{"formula": "β-LiAsSe₂", "xc": "r²SCAN", "inverse effective dielectric constant (1/ε_∞ − 1/ε_0) for carrier cooling": 0.0410}
{"formula": "NaIrS2", "sg": "R3m", "xc": "r²SCAN", "inverse effective dielectric constant (1/ε_∞ − 1/ε_0) for carrier cooling": 0.0349}
{"formula": "2H-NaTaS₂", "xc": "r²SCAN", "inverse effective dielectric constant (1/ε_∞ − 1/ε_0) for carrier cooling": 0.0156}
{"formula": "LiInSe₂", "sg": "R3̄m, no. 166", "xc": "r²SCAN", "inverse effective dielectric constant (1/ε_∞ − 1/ε_0) for carrier cooling": 0.1021}